amorphous SiO2 with a surface OH density of 4.1 nm⁻², band of the bend of OH bonded to Si (mixed with the Si-O stretch of OH bonded to Si; the 2nd highest in wavenumber of 3 such; one mode per cell) at the reacting site before the step O-H* + O-Hf(OH)3* → (O)2Hf(OH)2* + H2O (earlier: HfCl4 binds at O-H and loses Cl as HCl, then H2O replaces the grafted group's Cl with OH, releasing HCl (three times)), supercell cross-section 1.5 nm² by rev-vdW-DF2 (remark: not checked against measurements; one small patch, and a learned potential made the glass) -> infrared intensity I⊥ (per cell, field perpendicular to the surface plane) 2.9 km/mol